Computed values

triclinic Tl2U3WO12 (#2) by r²SCAN+U → average Bader charge of Tl 0.83 e, average Bader charge of U 2.96 e, average Bader charge of W 3.26 e, average Bader charge of O -1.15 e
trigonal AgV2AsO8 (#164) by r2SCAN → average Bader charge of Ag 0.79 e, average Bader charge of V 2.29 e, average Bader charge of As 3.06 e, average Bader charge of O -1.05 e
hexagonal LaNi6Ga4 (#187) by r2SCAN → average Bader charge of La 1.49 e, average Bader charge of Ni -0.29 e, average Bader charge of Ga 0.06 e
tetragonal ScCo4Si2 (#136) by r2SCAN → average Bader charge of Sc 1.59 e, average Bader charge of Co -0.25 e, average Bader charge of Si -0.29 e
rhombohedral Pd4Cu2Ag (#166) by r2SCAN → average Bader charge of Pd -0.15 e, average Bader charge of Cu 0.25 e, average Bader charge of Ag 0.11 e
tetragonal AgZn8Ga5 (#82) by r2SCAN → average Bader charge of Ag -0.16 e, average Bader charge of Zn 0.06 e, average Bader charge of Ga -0.06 e
SiAs2 (Pnma) by r²SCAN+rVV10 → average Bader charge of Si 1.04 e, average Bader charge of As -0.52 e
trigonal BaMnIrO6 (#149) by r²SCAN+U → average Bader charge of Ba 1.71 e, average Bader charge of Mn 2.01 e, average Bader charge of Ir 2.26 e, average Bader charge of O -1.00 e
trigonal ThScZn2Ga2 (#164) by r2SCAN → average Bader charge of Th 1.49 e, average Bader charge of Sc 1.47 e, average Bader charge of Zn -0.54 e, average Bader charge of Ga -0.94 e
Na2Mg2US6 (C2/m) by r2SCAN → average Bader charge of Na 0.87 e, average Bader charge of Mg 1.71 e, average Bader charge of U 2.22 e, average Bader charge of S -1.23 e
Ag2WTe4O12 (C2/c) by r2SCAN → average Bader charge of Ag 0.72 e, average Bader charge of W 3.09 e, average Bader charge of Te 2.42 e, average Bader charge of O -1.18 e
TiCu2Au2 (C2/m) by r2SCAN → average Bader charge of Ti 1.52 e, average Bader charge of Cu 0.00 e, average Bader charge of Au -0.77 e
SrRh(BO3)2 (R-3) by r2SCAN → average Bader charge of Sr 1.69 e, average Bader charge of Rh 1.75 e, average Bader charge of B 2.41 e, average Bader charge of O -1.38 e
tetragonal LaRu2Ga2 (#139) by r2SCAN → average Bader charge of La 1.56 e, average Bader charge of Ru -0.89 e, average Bader charge of Ga 0.11 e
Hf6RhBi2 (P-62m) by r2SCAN → average Bader charge of Hf 0.97 e, average Bader charge of Rh -2.50 e, average Bader charge of Bi -1.67 e
monoclinic CuTeSe4 (#13) by r²SCAN+rVV10 → average Bader charge of Cu 0.44 e, average Bader charge of Te 0.52 e, average Bader charge of Se -0.24 e
monoclinic FeIr2 (#12) by r2SCAN → average Bader charge of Fe 0.73 e, average Bader charge of Ir -0.37 e
orthorhombic K2Pd3Te4 (#69) by r²SCAN+rVV10 → average Bader charge of K 0.81 e, average Bader charge of Pd -0.23 e, average Bader charge of Te -0.24 e
monoclinic C2H7NO2S (#14) by r²SCAN+rVV10 → average Bader charge of C 0.05 e, average Bader charge of H 0.14 e, average Bader charge of O -1.40 e, average Bader charge of N -1.42 e, average Bader charge of S 3.15 e
trigonal BiNiV2O8 (#164) by r²SCAN+U → average Bader charge of Bi 2.21 e, average Bader charge of Ni 1.45 e, average Bader charge of V 2.27 e, average Bader charge of O -1.03 e
monoclinic Zr4Zn2In5 (#10) by r2SCAN → average Bader charge of Zr 1.11 e, average Bader charge of Zn -0.77 e, average Bader charge of In -0.58 e
triclinic C22H10N8PtS8 (#2) by r²SCAN+rVV10 → average Bader charge of Pt 0.29 e, average Bader charge of C 0.25 e, average Bader charge of N -1.30 e, average Bader charge of H 0.07 e, average Bader charge of S 0.49 e
BaAgF5 (C2/c) by r2SCAN → average Bader charge of Ag 1.51 e, average Bader charge of Ba 1.76 e, average Bader charge of F -0.65 e
Y6NiRh5 (Cmmm) by r2SCAN → average Bader charge of Y 1.59 e, average Bader charge of Ni -1.25 e, average Bader charge of Rh -1.66 e
monoclinic Ni2CoSe6 (#12) by r²SCAN+rVV10 → average Bader charge of Ni 0.48 e, average Bader charge of Co 0.55 e, average Bader charge of Se -0.25 e
orthorhombic Y6ScIn5 (#71) by r2SCAN → average Bader charge of Y 1.33 e, average Bader charge of Sc 0.58 e, average Bader charge of In -1.72 e
monoclinic Y2CoP (#11) by r2SCAN → average Bader charge of Y 1.55 e, average Bader charge of Co -1.32 e, average Bader charge of P -1.79 e
TiVO4 (C2221) by r²SCAN+U → average Bader charge of Ti 2.41 e, average Bader charge of V 2.24 e, average Bader charge of O -1.16 e
YbMnF5 (C2/c) by r²SCAN+U → average Bader charge of Yb 2.27 e, average Bader charge of Mn 1.74 e, average Bader charge of F -0.80 e
cubic CaLaRh2 (#225) by r2SCAN → average Bader charge of Ca 1.28 e, average Bader charge of La 1.31 e, average Bader charge of Rh -1.29 e
rhombohedral YScGeSe (#160) by r2SCAN → average Bader charge of Y 1.75 e, average Bader charge of Sc 1.63 e, average Bader charge of Ge -1.95 e, average Bader charge of Se -1.44 e
Ta2Ni5 (Ibam) by r2SCAN → average Bader charge of Ta 1.36 e, average Bader charge of Ni -0.54 e